According to r2SCAN+rVV10, a 4-atom antimony nucleus on the surface of monolayer WSe2 (minimum-energy surface-parallel geometry) has a shortest Sb-Sb bond length in the cluster of 2.77 Å, a shortest bond length to surface Se of 3.67 Å, a sum of the Bader charges of the cluster atoms of 0.10 e, a total Hirshfeld spin moment of the cluster of 0.0 Bohr magnetons and an adhesion energy of the cluster to the support, without cluster relaxation energy (positive = attractive) of 0.69 eV.

At the r2SCAN+rVV10 level, graphene-supported Sb_5 cluster (lowest-energy non-flat-lying structure) shows a shortest Sb-Sb bond length in the cluster of 2.80 Å, a shortest bond length to surface C of 3.71 Å, a sum of the Bader charges of the cluster atoms of 0.05 e, a total Hirshfeld spin moment of the cluster of 1.0 Bohr magnetons and an adhesion energy of the cluster to the support, without cluster relaxation energy (positive = attractive) of 0.58 eV.